| formula | symmetry | case | theory | remark | result |
|---|---|---|---|---|---|
| Li₂MnCl₄ | Cmmm, No. 65 | on the lattice of Li2CoCl4 | DFT-PBE | - | maximum local spin moment 4.747 Bohr magnetons |
| TiPdSi₂ | P2₁/m, No. 11 | - | DFT-PBEsol | - | mean atomic volume 14.7 Å³/atom |
| Mg₂ZnN₂ | I4/mmm, No. 139 | - | PET-OMat-S (machine-learned potential) | - | elastic stiffness constant C44 35.29 GPa |
| Ca₂NI | R-3m, No. 166 | - | SevenNet-0 (machine-learned potential) | - | mean atomic volume 23.3 Å³/atom |
| TaMoO4 | Pm | - | DFT (LDA) | doubtful: it includes the strain energy of another functional's geometry | heat of formation -2.46 eV/atom |
| FePI | Pmn21 | - | DFT-PBEsol | - | lowest Γ-point phonon frequency excluding acoustic modes (imaginary reported as negative) 114.2 cm^-1 |
| NaSn2AsBr2 | P-6m2 | - | DFT-PBEsol | - | bulk modulus K 33 GPa |
| ordered Sn₀.₅Si₀.₅C | P-4m2, No. 115 | - | MACE-MPA-0 (machine-learned potential) | - | mean atomic volume 13.3 Å³/atom |